First-principles data

We ran scalar-relativistic r2SCAN on an isolated neutral Ru–I atom pair (lowest electronic state found, classical scattering, repulsive part of the potential, Ru projectile on a stationary I target, lab-frame energy) (remark: not checked against measurements) and found that its nuclear stopping cross section at 180 eV is 482 eV Å², its nuclear stopping cross section at 539 eV is 938 eV Å², its nuclear stopping cross section at 1796 eV is 1740 eV Å² and its nuclear stopping cross section at 5389 eV is 2840 eV Å².

When an isolated neutral Sn–Ta atom pair (lowest electronic state found, classical scattering, repulsive part of the potential, Sn projectile on a stationary Ta target, lab-frame energy) is calculated with scalar-relativistic r2SCAN (remark: not checked against measurements), the nuclear stopping cross section at 166 eV is 438 eV Å², the nuclear stopping cross section at 497 eV is 848 eV Å², the nuclear stopping cross section at 1656 eV is 1620 eV Å² and the nuclear stopping cross section at 4968 eV is 2740 eV Å².

We ran scalar-relativistic r2SCAN on an isolated neutral C–La atom pair (lowest electronic state found, classical scattering, repulsive part of the potential, C projectile on a stationary La target, lab-frame energy) (remark: not checked against measurements) and found that its nuclear stopping cross section at 109 eV is 46.2 eV Å², its nuclear stopping cross section at 326 eV is 80.6 eV Å², its nuclear stopping cross section at 1086 eV is 127 eV Å² and its nuclear stopping cross section at 3259 eV is 168 eV Å².

We ran scalar-relativistic r2SCAN on an isolated neutral O–Hf atom pair (lowest electronic state found, classical scattering, repulsive part of the potential, Hf projectile on a stationary O target, lab-frame energy) (remark: not checked against measurements) and found that its nuclear stopping cross section at 1216 eV is 495 eV Å², its nuclear stopping cross section at 3647 eV is 937 eV Å², its nuclear stopping cross section at 12156 eV is 1650 eV Å² and its nuclear stopping cross section at 36469 eV is 2410 eV Å².